We ran ωB97M-V//r2SCAN+rVV10 on the reaction MoO2Cl2 → MoO2Cl* + Cl* on (001)-oriented monoclinic HfO2 with an aminated surface of 3.8 NH2 bridges and 3.8 OH bridges per nm² (cell footprint 1.06 nm²) (remark: r2SCAN+rVV10 missed its lab check on barriers; a lower path may exist; the slab has a lower form) and found that its activation barrier from the adsorbed state is 0.83 eV and its TS energy relative to separated reactants is -1.17 eV.